monoclinic ZrO2 (P21/c), Au on Zr's site, charge 0, spin 1/2, about C1 symmetry, nucleus: Zr with 7 O at 2.05 to 2.29 Å, 2.12 Å from the atom with the most spin | PBEsol on HSE06 geometries (remark: this charge is never the stable one) | ⁹¹Zr quadrupole coupling constant C$_{Q}$ -17.1 MHz | spin-up minus spin-down electron count in the atom's Voronoi cell -0.007 electrons
ordered Hf$_{0.5}$Zr$_{0.5}$O$_{2}$ (Pc), Sc–C defect pair (Sc$_{\mathrm{Hf}}$–C$_{\mathrm{O}}$), polar orthorhombic phase, Hf and Zr in alternate (001) planes, charge +2, spin 1/2, on the O site with 1 Hf and 2 Zr at a mean 2.11 Å, about C1 symmetry, nucleus: Zr with 7 O at 2.09 to 2.26 Å, 3.21 Å from the atom with the most spin | HSE06 (remark: the sign means little, as η is near 1) | ⁹¹Zr quadrupole coupling constant C$_{Q}$ 20.9 MHz | η 0.90